Simulation summary

1. magnesium scandium aluminum oxide Mg₈Sc₁₅AlO₃₂ [R3̄m]: PBE0 static k value 12.8
2. Mg2SeS [P-4m2]: QSGW theoretical VBM–CBM gap 5.59 eV
3. In₂Ag₂Te₃Se [C2], interstitial fluorine: the study of a defect (r2SCAN+rVV10, against HSE06's band edges) E_f(defect) at E_F = (E_V + E_C)/2 for the most favorable chemical potentials 0.62 eV, interstitial formation energy at mid-gap (elemental reference) -2.76 eV
4. Zr7TcO16 [P1]: DFT (r2SCAN) atomic volume 11.4 Å^3/atom
5. ZnN₆ [P2₁/c], zinc-site sodium: the study of a defect (r2SCAN+rVV10, along one configuration coordinate) full width at half-maximum (FWHM) of the defect-related PL band at room temperature 0.90 eV, Huang–Rhys parameter S of the defect center 460.4
6. barium rhodium antimonide Ba₂Rh₁₂Sb₇ [P6̄]: DFT (r2SCAN) atomic volume 19.0 Å^3/atom
7. titanium tantalum carbide TiTa₅C₆ [C2/m], (1 0 1̄) surface: DFT (r2SCAN) vacuum work function 3.53 eV
8. InCr(BO3)2 [R-3], bands: r2scan, kelvin: 600: r2SCAN+DMFT on the frontier bands at 600 K, paramagnetic paramagnetic DMFT energy gap in a low-energy model of the frontier bands 6.1 eV, long-time local moment m_z (frontier-band DMFT, PM phase) 3 μ_B
9. monazite-type YPO₄: DFT (r2SCAN) density ρ 4.48 g/cm3, E_hull (compound itself excluded from the hull) 38 meV/atom, cohesive energy of the solid 6.41 eV per atom; vs experimental value: YPO4 (xenotime, I41/amd): density = 4.307 g/cm³ (298 K)
10. zirconium molybdenum nitride ZrMoN₂ [Pnma], species: N2: DFT (r2SCAN) energy cost of N₂ loss 2.45 eV per molecule, first-step weight loss due to N₂ release 6.5 %
11. titanium vanadium oxide Ti₄VO₈ [P1]: r2SCAN+U atomic volume 11.5 Å^3/atom
12. InSiS3 [P-31m]: QSGW with the vertex quasiparticle band gap from QSGW including vertex corrections 2.52 eV, minimum direct band gap from QSGW with vertex corrections 3.37 eV
13. chromium silicide Cr₅Si [Cmmm], (0 1 0) surface: DFT (r2SCAN) γ_surf 1.91 J m⁻²
14. Mn₆AgAs₇O₂₄ [P2₁/m]: r2SCAN+U site magnetic moment (max.) 4.24 μ_B, volume magnetization μ_0M 0.00 T, lowest energy among non-FM spin configurations, referenced to FM -6 meV per magnetic atom
15. Fe-Zn compound Fe₄Zn₅ [I4/mmm], (1 1 0) surface: RPBE RPBE adsorption energy of H -0.36 eV, RPBE adsorption energy of S -1.87 eV, DFT-RPBE ΔΔE_ads(H − S) 1.51 eV
16. Ba2AuScO4 [P4/mmm]: DFT (r2SCAN) ΔH_f -2.77 eV per atom
17. HgTe [F-43m]: HSE06+D3 density ρ 8.14 g/cm3; vs experimental value: density = 8.2 g/cm³ (300 K)
18. langasite-type Ba₃Zn₃TeO₁₄P₂: DFT (r2SCAN) density ρ 5.14 g/cm3, E_hull (compound itself excluded from the hull) -7 meV/atom, cohesive energy of the solid 5.01 eV per atom
19. PtBi₂₄As₇S₄₈ [P1]: r2SCAN+rVV10 modulus of elasticity in shear 12 GPa, elastic modulus (E) 31 GPa
20. aluminum titanium vanadium nitride AlTi₂V₂N₃ [P6₃/mmc]: linear response in LDA maximum Stoner factor 0.81
21. Pr₂Te₄O₁₁ [C2/c]: hybrid DFT (HSE06) high-frequency relative permittivity 3.92, frequency of the softest optical mode at the Brillouin-zone center 33 cm-1, highest zone-centre vibrational frequency including the LO shift 840 cm-1
22. HfTi7O16 [P1], (011) surface: DFT (r2SCAN) γ_surf 1.11 J m⁻²
23. Mo₇TeF₄₈ [Im3̄m]: HSE06+D3 ΔH_f -2.40 eV per atom
24. Ti-Os compound Ti₃Os₂ [P4/mmm]: DFT (r2SCAN) atomic volume 15.1 Å^3/atom